| Crystal | Space group | Case | experimental value | Theory | EA [eV] |
|---|---|---|---|---|---|
| Be2Cd2S3Te (11-20) surface | P3m1 | 5.9 Å film | - | GGA-PBEsol | 3.72 |
| rock salt LiCl (1 1 0) surface | Fm-3m | 5.4 Å film | - | PBE+D3(BJ) | 1.77 |
| TaAlO4 (0 0 1) surface | C2/m | 12.3 Å film | - | DFT-LDA | 3.64 |
| Li2PdO2 | Immm | (010) surface, 7.6 Å film | - | AM05 | 3.34 |
| Bi2O2Se (1 0 1) surface | I4/mmm | 3.7 Å film | - | GGA-PBEsol | 3.44 |
| Al2PSb | R3m | (11-20) surface, 12.4 Å film | - | PBE+D3 | 4.19 |
| cubic Ag2O | Pn-3m | (111) surface, 11.1 Å film | - | GGA-PBE | 4.72 |
| Li2NbBiO6 | R-3 | (11-20) surface, 10.4 Å film | - | GGA-PBEsol | 6.20 |
| SnMg2SiN4 (1 0 0) surface | I-4 | 9.4 Å film | - | DFT-LDA | 5.11 |
| WS2 | - | sheet | - | HSE | 3.61 |
| HfZrO4 (1 0 0) surface | I-4m2 | 6.0 Å film | - | GGA-PBEsol | 2.94 |
| tetragonal HfO2 (1 0 0) surface | - | 8.9 Å film | HfO2 (phase not stated): electron affinity = 2.7 eV | GGA-PBEsol | 1.84 |
| wurtzite AlN (10-10) surface | - | 5.4 Å film | AlN (wurtzite, P63mc): electron affinity = 1.9 eV (298 K) | PBE+D4 | 3.01 |
| Sb2Te2S | - | 2D sheet | - | DFT-LDA | 4.64 |
| rhombohedral SnCdO3 (0001) surface | - | 20.0 Å film | - | GGA-PBEsol | 5.11 |
| PbSnSe2 | P4/nmm | (100) surface, 6.5 Å film | - | SCAN | 4.08 |